When LaScGa2 (space group Fm-3m) is calculated with PET-OMAD-S (machine-learned potential), the formation energy is -0.56 eV/atom.
We ran PBEsol on monoclinic Ga4AlAs2Sb3 (space group Cm) and found that its bulk modulus is 58 GPa.
When tetragonal Ti2WCu (space group P4/mmm) is calculated with vdW-DF-C09, the volume is 14.9 Å³/atom.
When tetragonal Sc4PtIr3 (space group I4/mmm) is calculated with LDA, the density of states within about 0.2 eV of the Fermi level is 0.384 states/eV per atom.
When monoclinic InAl7N5AsP2 (space group Pm) (+2% uniaxial strain along [010]) is calculated with PBEsol, the lowest optical phonon at the zone centre (negative if imaginary) is 69.30 cm⁻¹.
When rhombohedral Sr2NBr (strontium nitride bromide) (space group R3m) (on the lattice of Ca2NBr) is calculated with evGW0@PBEsol, the theoretical smallest direct gap is 2.917 eV.
When cubic NbNiGe (space group F-43m) is calculated with TM, the density of states within about 0.2 eV of the Fermi level is 0.908 states/eV per atom and the mean Fermi velocity is 3.075 10⁵ m/s.
When orthorhombic ordered Cd0.6Zn0.4Te (space group Imm2) is calculated with LDA, the hole mass (harmonic mean over directions) is 0.171 m_e.
When tetragonal ordered SnS0.4Se0.6 (space group I4/mmm) is calculated with HSE06, the volume is 26.2 Å³/atom.
When Nb2WMoC4 (space group P3m1) is calculated with r2SCAN, the density of states within about 0.2 eV of the Fermi level is 0.419 states/eV per atom.
We ran HSE06 on tetragonal IrPt3 (space group I4/mmm) and found that its theoretical band gap is 0.00 eV.
We ran r2SCAN on IrRh (space group I41/amd) and found that its lattice constant a is 3.820 Å, its lattice constant c is 7.639 Å, its density is 17.59 g/cm³ and its mean distance to the nearest neighbour is 2.701 Å.
When δ-Pd2Al3 (space group P-3m1) (+1% biaxial strain in the (11-20) plane) is calculated with PET-OMat-S (machine-learned potential), the volume is 16.4 Å³/atom.
We ran PBEsol on inverse perovskite Ti3InN and found that its bulk modulus is 167 GPa.
When tetragonal VTi2W3 (space group P4/mmm) is calculated with r2SCAN, the volume is 15.4 Å³/atom.
When orthorhombic Sc2Se2Te (space group Immm) (at 1 GPa) is calculated with LAK, the theoretical smallest direct gap is 1.637 eV.